With PBEsol ΔSCF on r2SCAN+rVV10 geometries, we obtain for a Cl atom (bonded to Al, and to Ru of the surface; one of 2 alike) of intact adsorbed AlMeCl2 on pristine RuAl (110) facet (adsorbate coverage of 1.00 per nm²) (remark: not checked against measurements; at best metastable, as a reacted form is lower) a core-level Cl 2p3/2 binding-energy shift (relative to Cl bonded to Al in gaseous AlMeCl2, after adding the adsorbate-free surface's work function) of -2.29 eV.

With DFT (r2SCAN), we obtain for interstitial S (S(i)) diffusion in NiSi (No. 62) (at rest S takes a site of Ni and pushes that atom out, at the highest saddle for diffusion along [010], S next to 4 Ni and 3 Si, host Si displaced off the lattice sites) a Bader charge of S of -1.04 e and a Bader volume of S of 14.6 Å³.

Calculations on the decomposition CH2CC* → CHCC* + H* over Si-terminated IrSi(011), indexed with b < a < c with r2SCAN+rVV10//rev-vdW-DF2 (remark: the same calculation in rev-vdW-DF2 missed its lab check) yield an activation barrier from the adsorbed reactant of 1.41 eV.

Calculations on vacancy-assisted Mo migration in WSi2 (No. 139) (W sublattice, paired with V_W, rich limits at the elemental references or the onset of spontaneous vacancy formation, other compounds not considered) with DFT (r2SCAN) (remark: this method missed its lab check; may not be converged with the cell's size; a structure wasn't relaxed in its final electronic state; an upper bound; diffusion in real samples may be far faster) yield an activation energy of diffusion with equilibrium vacancies (W-rich) of 10.42 eV and an activation energy of diffusion with equilibrium vacancies (Si-rich) of 9.49 eV.

Calculations on the Ru_6 cluster supported on bare rutile TiO2(110) (minimum-energy configuration found, non-reacted with the surface) with rev-vdW-DF2 (remark: the same calculation in r2SCAN+rVV10 missed its lab check; depends on the slab's thickness) yield a binding energy per atom against isolated adatoms (positive if bound) of 2.25 eV, an energy to detach one atom as an isolated adatom of 3.51 eV, an energy per atom relative to the bulk metal of 2.15 eV, a binding energy per atom against free atoms (positive if bound) of 5.01 eV, an energy to split into adsorbed clusters of 4 and 2 atoms of 3.79 eV and an energy to split into adsorbed clusters of 3 and 3 atoms of 4.80 eV.

Calculations on the gas-phase abstraction BBr3 + H → BBr2 + HBr with transition-state theory with Eckart tunneling on CCSD(T)//ωB97X-D3(BJ) (remark: this method's rates of abstraction were about tenfold off measurements; its basis overbinds saddles with such heavy atoms, so the barrier is probably too low) yield a log10 of the rate constant in cm³ molecule⁻¹ s⁻¹ (100 °C, high-pressure limit) of -20.8, a log10 of the rate constant in cm³ molecule⁻¹ s⁻¹ (200 °C, high-pressure limit) of -18.6, a log10 of the rate constant in cm³ molecule⁻¹ s⁻¹ (300 °C, high-pressure limit) of -17.1 and a log10 of the rate constant in cm³ molecule⁻¹ s⁻¹ (400 °C, high-pressure limit) of -16.0.

With ωB97M-V/C-PCM//B3LYP-D4, we obtain for the aqueous Si(OSiH3)(OH)2-OH + HF2⁻ reaction (Si–O cleavage, SiO2 cluster model) (3 additional explicit water molecules, 1 M etchant, associative mechanism) (remark: this method missed its lab check) a Gibbs energy barrier at 25 °C (largest rise from the reactants or any minimum reached first) of 47.9 kJ/mol and a log10 of the Eyring rate per bond in s⁻¹ (25 °C, 1 mol/L of etchant) of 4.4.

Calculations on the gas-phase electron-impact dissociative ionization Si2H3 + e⁻ → SiH⁺ + SiH2 + 2e⁻ (parent molecule: disilenyl radical) with PBE0-D3(BJ)//ωB97X-D3(BJ) (remark: not checked against measurements) yield a thermochemical threshold energy at 0 K of 10.76 eV.

Calculations on interstitial N at the coincidence interface of RuAl(110) with Ti-terminated TiN(111) (solute coverage 1 atom per 1.64 nm², 13:21 coincidence cell, 11.3° rotation, TiN strained 1.7% and -1.2%) with DFT (r2SCAN) (remark: this method missed its lab check; an idealized interface, with no sites tried inside the TiN; the conductor would break within itself first) yield a Rice-Wang change in the work of separation per solute atom (negative if embrittling) (solute on the RuAl fracture surface) of 0.93 eV and a change in the work of separation per area (solute on the RuAl fracture surface) of 0.09 J/m².

With harmonic transition-state theory on optB88-vdW//rev-vdW-DF2, we obtain for the reaction Ru(cymene)* + O* → Ru* + cyclo[C(CH(CH3)2)CHCHC(CH3)(O)CHCH]* on Ru(10-15) (cymene: p-cymene) (remark: the same calculation in rev-vdW-DF2 missed its lab check on barriers; only an estimate, as no saddle converged) a log10 of the forward rate constant in s⁻¹ (200 °C, per site at unit coverages) of -18.5, a log10 of the forward rate constant in s⁻¹ (300 °C, per site at unit coverages) of -13.1, a log10 of the forward rate constant in s⁻¹ (400 °C, per site at unit coverages) of -9.3 and a log10 of the backward rate constant in s⁻¹ (300 °C, per site at unit coverages) of 0.8.

With r2SCAN-D4//ωB97X-D3(BJ), we obtain for the gas-phase dissociative ionization e⁻ + SnMe2(iPr) → SnMe2 + iPr⁺ + 2 e⁻ (remark: not checked against measurements) a thermochemical threshold energy at 0 K of 8.67 eV.

Calculations on Sc replacing W (Sc(W)) in 2H-WSe2 with r2SCAN+rVV10 with HSE06 band edges (remark: less sure for a partly filled d or f shell; this method missed its lab check) yield a transition level above valence band (0/-1) of 0.44 eV, a transition level below conduction band (0/-1) of 1.06 eV, a transition level above valence band (-1/-2) of 0.85 eV and a transition level below conduction band (-1/-2) of 0.65 eV.

With DFT-PBEsol, we obtain for NiAl (Pm-3m) (in uniaxial strain normal to (100), lateral lattice held) a true tensile stress (at 18% tensile strain) of 22.9 GPa.

With ωB97M(2)//PBE0-D3(BJ), we obtain for the gas-phase reaction TaBr5 → TaBr4 + Br (remark: not checked against measurements) a reaction enthalpy at 298 K of 275.5 kJ/mol.

With DFT-PBEsol, we obtain for the band of the bend of OH bonded to Si (the highest in wavenumber of 3 such; one mode per cell) at the reacting site after the step O-H* + SiMe2(NMe2)2 → O-SiMe(NMe2)2* + CH4 on α-cristobalite SiO2(101) with 4.9 single silanols per nm² (1.6 nm² cell) (remark: not checked against measurements; the product may have lower forms; rough, from few k-points) an infrared intensity (per cell, summed over both in-plane directions) of 27 km/mol.

Calculations on TiF4 precursor or reactant on a fluorinated monoclinic HfO2(-111) surface with 18.3 fluorine atoms per nm² (0.76 intact molecules per nm²) with RPBE-D3//r2SCAN+rVV10 (remark: not checked against measurements; the surface is metastable, as it has a lower form; a bond of the surface opens) yield an adsorption energy (negative if bound) of -0.39 eV.

With DFT (r2SCAN), we obtain for interstitial F in amorphous InGaZnO4 of low density (5.24 g/cm³) (at a site where it rests at charge -1 as a fluoride ion, with F bonded to Zn at 2.04 Å, In at 2.20 Å, Fermi level at the conduction band minimum, against ½F2) (remark: a learned potential made the glass; not checked against measurements; one site in one model) a formation energy (charge -1) of -3.26 eV.

Calculations on ZrO2 with the monoclinic P21/c structure and dual cation substitution by In (3.12%) and Ta (3.12%) (stress-free, Zr30InTaO64 SQS supercell, one configuration) with DFT-PBEsol (remark: not checked against measurements) yield a mean optical permittivity of 5.32.

Calculations on the uptake of Cl⁻ and H⁺ by [HfCl(OH)5]²⁻ in water to form [HfCl2(OH)4]²⁻ with loss of H2O with PBE0-D3(BJ)/SMD//B3LYP-D4 with 12 explicit outer waters (remark: not checked against measurements, and ωB97M-V/SMD's mean absolute error on binding constants is 1.8 log units) yield a log10 of the equilibrium constant at 25 °C of 1.6.

Calculations on Ga2O3 (No. 12) (β-gallia structure, lattice parameters b < c < a, monoclinic angle 104°, compressed in the [010] direction with transverse and shear stresses relaxed) with RPBE (remark: not checked against measurements; in r2SCAN an instability sets in before the peak; the crystal gives way abruptly) yield an ideal compressive strength (first peak of the true stress) of 49.0 GPa and an engineering compressive strain at the peak stress of 14.4 %.

Calculations on the gas-phase dissociation CrO2Me2⁺ (rearranged) → Cr(O)Me2 + O⁺ with ωB97M-V//ωB97X-D3(BJ) (remark: not checked against measurements; unsure, as CCSD(T) disagrees; the double hybrid and the other functionals disagree) yield a dissociation energy at 0 K of 10.36 eV.

With PBE0-D3(BJ)/SMD//B3LYP-D4, we obtain for ethylenediamine-assisted hydrolysis of the Si–N bond in the silicon nitride cluster model SiF3-N(SiH3)2 in aqueous solution (3 additional explicit water molecules, 1 M etchant, associative mechanism) (remark: this method missed its lab check; the change with temperature is unreliable; ωB97M-V's Si-N barriers are far below those from measured etch rates) a log10 of the Eyring rate per bond in s⁻¹ (80 °C, 1 mol/L of etchant) of 6.2.

Calculations on the fragmentation of the cyclic adsorbate CH(SiCl3)CHCHCHCH into Cp and SiCl3 adspecies on the nickel-terminated (100) facet of delta-Ni2Si in the b < a < c setting with r2SCAN+rVV10//rev-vdW-DF2 (remark: the same calculation in rev-vdW-DF2 missed its lab check) yield an activation barrier from the adsorbed reactant of 1.42 eV and an energy of the transition state relative to the gas-phase reactant of -1.03 eV.

Calculations on gaseous Zr(NMe2)4(NHMe2) with PBE0-D3(BJ) yield a dipole moment of 3.58 D, a HOMO energy of -5.07 eV, a calculated HOMO-LUMO gap of 4.66 eV, a zero-point energy of 1101.3 kJ/mol, a standard entropy at 298 K of 707 J/(mol K) and a harmonic wavenumber of the strongest infrared band of 2946 cm-1.

With DD-PBE0 on r2SCAN geometries, we obtain for aluminum interstitial in amorphous Al2O3 (charge state q = +1, electron chemical potential at midgap, average over the cells' most stable sites) (remark: not checked against measurements; a learned potential made the glass) a solution energy (against a free Al atom) of -4.11 eV.

With r2SCAN+rVV10, we obtain for the reaction Zn* + 2 Cl* + 2 CH3CN(g) → Zn vacancy + ZnCl2(CH3CN)2(g) at a top Zn atom (originally bonded to 4 Cl) on (100)-oriented δ-ZnCl2 surface (in-plane supercell area: 1.82 nm2) (remark: not checked against measurements) an overall reaction energy per atom removed of 1.33 eV.

Calculations on Al(C2H5)Cp adsorbed on Al/Rh-terminated RhAl(110) with optB88-vdW//rev-vdW-DF2 (remark: the same calculation in rev-vdW-DF2 missed its lab check) yield a formation energy (against Al(s), CH4(g) and H2(g)) of 4.66 eV.

With a collision-limit estimate on r2SCAN-D4//PBE0-D3(BJ) with Lindemann falloff, we obtain for the gas-phase reaction Al(N(CH3)2)2F → Al(N(CH3)2)2 + F (remark: not checked against measurements) a log10 of an upper bound on the rate constant in s⁻¹ (300 °C, in 100 Pa of N2) of -41.8.

With PBEsol on r2SCAN geometries, we obtain for Si replacing N at the I_1 fault, (0001) plane, in AlN (No. 186) (charge state -1) (remark: not checked against measurements) a segregation energy (on the site nearest the fault plane, negative if bound, from the side of the polar fault on which the guest's energy is lower) of -0.210 eV.

With hybrid DFT (HSE06), we obtain for Ga on Hf's site next to a vacancy of O in HfZrO4 (Pc) (an ordered alloy, in its lowest form at each charge) (remark: its two charges lie on unlike sites or axes; not checked against measurements) a transition level above valence band (+1/-1) of 3.75 eV, a pressure coefficient of the transition level's height above the valence band (+1/-1) of 14 meV/GPa and a pressure coefficient of the transition level's depth below the conduction band (+1/-1) of -3 meV/GPa.

With hybrid DFT (HSE06), we obtain for H interstitial near the Si(001) interface with Si4O5N2 (Δz = 1.3 Å into Si from interface 1, 1 Si bonded in the +1 state, 1 Si in the -1 state) (remark: one site in one model; shallow levels aren't counted; includes a wider rearrangement of the stack; its depth differs with its charge) a stable charge with the Fermi level at the VBM of Si of 1 e and a stable charge with the Fermi level at the CBM of Si of -1 e.

With HSE06 (partly with r2SCAN force constants) + T-matrix and Boltzmann transport, we obtain for a Si interstitial (Si(i)) in C (No. 227) (defect conc. 1E20/cm³, zero charge, 2 unpaired e⁻) (remark: the same calculation in r2SCAN missed its lab check; leaves out scattering by the defect's spin or reorientation; from a small supercell, whose images affect the defect strongly) a lattice thermal conductivity at 300 K (with only the defect's force-constant change, as if it had no mass) of 712 W/(m K).